Calculated properties

Compound; Symmetry; Theory; Remark; Energy relative to the composition-weighted average of Ga3Al3AsSb5 and Ga3B3AsSb5 in their P1 forms [meV per atom]
AlGa3B2AsSb5; Cm, #8; HSE; doubtful: it includes the strain energy of another functional's geometry; 39.35